First-principles data

Within r2SCAN with HSE06 band edges, Si on Se's site in Mg2SiSe4 (space group Pnma) (site 8d at 0.17 0.52 0.25) (remark: further charges may be stable) is found to have a transition level (4+/2+) above Ev of 0.17 eV, a transition level (4+/2+) below Ec of 2.90 eV, a double donor level (2+/+) above Ev of 1.11 eV, a double donor level (2+/+) below Ec of 1.96 eV, a donor level (+/0) above Ev of 1.43 eV and a donor level (+/0) below Ec of 1.64 eV.